Computed values

Within HISS, the (100) face of Cu2CdSiS4 (I-42m) (t_film = 13.5 Å) is found to have an electron affinity of 4.81 eV.
Within HSE06, Pb substituting for Bi in La4BiAsSe2 (P2/m) (16.7% Pb) is found to have a density of states within about 0.4 eV of the Fermi level of 0.324 states/eV per atom.
Within TM, the (001) face of CaZnO2 (Pnma) (t_film = 10.7 Å) is found to have an ionization potential of 5.92 eV.
Within PBEsol, ScInZnSe3 (Cmcm) (remark: doubtful) is found to have an electron effective mass of 0.74 m_e.